Computed values

formula & space group & case & theory & remark & quadrupole coupling eQVzz/h of ¹⁷O [MHz] & net spin on the atom (in its Voronoi cell) [electrons] \\
\hline
low quartz (SiO$_{2}$) & - & (H$_\text{i}$ + P$_\text{Si}$) complex, charge -1, spin 1/2, about C1 symmetry, nucleus: O with 1 Si at 1.59 Å and 1 P at 1.73 Å, 1.73 Å from the atom with the most spin & r2SCAN on HSE06 geometries & this charge is never the stable one & -5.29 & 0.092 \\
alpha-Al$_{2}$O$_{3}$ & #167 & (H$_\text{i}$ + Cl$_\text{O}$) complex, charge +1, spin 1/2, about C1 symmetry, nucleus: O with 4 Al at 1.78 to 1.97 Å, 2.09 Å from the atom with the most spin & r2SCAN on HSE06 geometries & this charge is never the stable one & 1.93 & 0.051 \\